Calculated properties

1. Cs2NaLi2Br5 (C2/m): PET-OMat-S (machine-learned potential) atomic volume 34 Å^3/atom
2. MnSn2Zr6 (P-62m), P = 8 GPa: SOGGA11 density of states within about 0.2 eV of the Fermi energy 1.067 states/eV per atom
3. Ir4Ni3 (I4/mmm): PBEsol density 17.81 g/cm3, mean distance to the closest neighbouring atom 2.542 Å, a 2.679 Å, c-axis lattice parameter 24.55 Å, mean bond length between the Ni site and its 12 nearest neighbours 2.582 Å
4. Cu3FePd3Pt (Pmm2): PBEsol atomic volume 13 Å^3/atom